{"compound": "surface reaction CH₂OH_ads → CH₂_ads + OH_ads over Ru(10-15)", "method": "rev-vdW-DF2", "remark": "not checked against measurements", "reaction energy (each species adsorbed separately) [eV]": -1.03}
{"compound": "reaction Ti(NH2)CpCl* → TiCp(NH)Cl* + H* on N/Ti-terminated TiN(100)", "method": "harmonic transition-state theory on r2SCAN+rVV10//rev-vdW-DF2", "remark": "the same calculation in rev-vdW-DF2 missed its lab check on barriers", "log10 of the forward rate constant in s⁻¹ (200 °C)": 2.7, "log10 of the forward rate constant in s⁻¹ (300 °C)": 4.5, "log10 of the forward rate constant in s⁻¹ (400 °C)": 5.7, "log10 of the backward rate constant in s⁻¹ (300 °C, per site at unit coverages)": 6.2}
{"compound": "gas-phase dissociation OsMe4⁺ → OsMe3 + CH3⁺", "method": "ωB97M-V//ωB97X-D3(BJ)", "remark": "not checked against measurements", "dissociation energy at 0 K [eV]": 5.47}
{"compound": "SiH₃F* → SiH₃* + F* on the Si-terminated C54-TiSi₂(111) surface", "method": "optB88-vdW//rev-vdW-DF2", "remark": "not checked against measurements", "reaction energy (each species adsorbed separately) [eV]": -0.02}
{"compound": "the aqueous equilibrium [MoO3(C2H4NO2)(H2O)]⁻ + C2H5NO2 ⇌ [MoO3(C2H4NO2)(C2H5NO2)]⁻ + H2O", "system": "ligand, in any protonation state: glycinate", "method": "r2SCAN-D4/SMD//B3LYP-D4 with 12 explicit outer waters", "remark": "not checked against measurements, and ωB97M-V/SMD's mean absolute error on binding constants is 1.8 log units", "log10 of the equilibrium constant at 25 °C": -1.0}
{"compound": "amorphous SiO2 with 4.1 OH per nm²", "system": "reaction [CH3O3S]* + Ru(EtCp)2 → EtCp* + [CH3O3S]Ru(EtCp) (Ru(EtCp)2 = bis(ethylcyclopentadienyl)ruthenium) at a full inhibitor layer of methanesulfonic acid (bound by MeSO3H + OH* → CH3SO3* + H2O; 3.4 per nm²), less one molecule per cell,, 1.45 nm² cell, gas at 10 Pa", "method": "transition-state theory on r2SCAN+rVV10", "remark": "not checked against measurements; from a constrained structure, not a true saddle; one patch of a glass that a learned potential made; the constraint may raise the top; the slab has a lower form; with estimated vibrations", "log10 of the net rate per site in s⁻¹, ignoring competing reactions (150 °C)": -40.1, "log10 of the net rate per site in s⁻¹, ignoring competing reactions (250 °C)": -33.1, "log10 of the net rate per site in s⁻¹, ignoring competing reactions (350 °C)": -28.3}
{"compound": "clean (2 × 1) Si(001) surface", "system": "band of the Ge-H stretch of GeH bonded to three Si (one mode per cell) at the reacting site after the step PH3(g) → PH2* + H* (at the two atoms of one dimer (bare Si and bare Ge)), simulation cell of 2.4 nm²", "method": "r2SCAN+rVV10", "remark": "the product may have lower forms", "harmonic wavenumber [cm-1]": 2082, "anharmonic wavenumber (Morse estimate) [cm-1]": 2002, "harmonic wavenumber with D in place of H [cm-1]": 1482}
{"compound": "amorphous Al2O3 with 7.2 F per nm²", "system": "surface Al atom (bonded to 3 O, and to F of the adsorbate; 2.8 Å below the adsorbate-free surface's top heavy atom) beside reacted XeF2 (split into Xe (with no bond to the surface) and 2 × F (on Al)), coverage 0.90 per nm²", "method": "HSE06 ΔSCF on r2SCAN+rVV10 geometries", "remark": "its lab check passed, but had no case like this; one small patch, and a learned potential made the glass; the surface is metastable, as it has a lower form; its calibration, in a metal, may not carry over; other products may be lower", "core-level Al 2p3/2 binding energy (from the vacuum level of the adsorbate-free surface, calibrated to one measured line) [eV]": 82.22}
{"compound": "HfO2", "space_group": "P42/nmc", "system": "interstitial Ni", "method": "G0W0@r2SCAN + r2SCAN relaxation energies", "remark": "a lower state may be missing; less sure for a partly filled d or f shell; a charge may not be stable; the host's gap may be too narrow; not converged with the cell's size; not checked against measurements", "transition level above valence band (+4/+3) [eV]": 1.91}
{"compound": "bare W(110) slab", "system": "(cyclopentadienyl)tris(dimethylamido)hafnium adsorbed on a full inhibitor layer of trimethoxy(phenyl)silane (bound by SiPh(OMe)3 → SiC9H13O3* + ½ H2; 1.3 per nm²), supercell area of 1.48 nm²", "method": "r2SCAN+rVV10", "shortest distance from the molecule's H to the surface's W [Å]": 3.01, "height of the precursor's Hf above the undisturbed layer's top heavy atom [Å]": 0.7, "net Bader charge of the adsorbed molecule [e]": -0.02}
{"compound": "gas-phase reaction HfF4 → HfF3 + F", "method": "ωB97M(2)//PBE0-D3(BJ)", "remark": "not checked against measurements", "bond dissociation enthalpy at 298 K [kJ/mol]": 660.6}
{"compound": "SiMe3(NEt2) adsorbed on Mo(110), with half a layer of O in threefold hollows (2×1)", "system": "coverage 0.89 × 10¹⁴ cm⁻², molecular state", "method": "rev-vdW-DF2", "remark": "not checked against measurements", "adsorption energy (negative if bound) [eV]": -0.83}
{"compound": "2H-tungsten diselenide", "space_group": "P6₃/mmc, No. 194", "system": "point defect Na_W", "method": "r2SCAN+rVV10 with HSE06 band edges", "transition level above valence band (0/-1) [eV]": 0.51, "transition level below conduction band (0/-1) [eV]": 0.99, "transition level above valence band (-1/-2) [eV]": 0.94, "transition level below conduction band (-1/-2) [eV]": 0.56}
{"compound": "amorphous InGaZnO4 of low density (5.24 g/cm³)", "system": "O atom (bonded to 1 In and 2 Zn; to 2 In and 2 Zn without the defect; 3.22 Å from the defect) at an O vacancy (charge 0; the missing O was bonded to 3 In and 1 Zn; nearest metals In at 1.5 Å, In at 2.0 Å, Zn at 2.8 Å, In at 2.8 Å and In at 3.3 Å)", "method": "HSE06 on r2SCAN geometries", "remark": "such values missed their lab check; a learned potential made the glass", "quadrupole coupling C_Q of ¹⁷O [MHz]": 4.77}
{"compound": "solid Ti(C5Me5)(C3H3N2)Cl2 (C3H3N2 has SMILES c1cn[n-]c1)", "system": "4 formula units per primitive cell of the P21/c molecular crystal", "method": "rev-vdW-DF2", "density [g/cm³]": 1.498, "lattice constant along the unique axis [Å]": 15.993}
{"compound": "clean AlN(10-10)", "system": "F atom (bonded to W, and to Al of the surface; one of 3 alike) of intact adsorbed WF6, surface concentration Γ = 1.08 nm⁻²", "method": "PBEsol ΔSCF on r2SCAN+rVV10 geometries", "remark": "not checked against measurements; partly dissociated, with a bond stretched by over 18%; at best metastable, as a reacted form is lower; less sure, as electrons probably drifted into a level that the hole pulls down", "core-level F 1s binding-energy shift (relative to F bonded to W in gaseous WF6) [eV]": -2.33}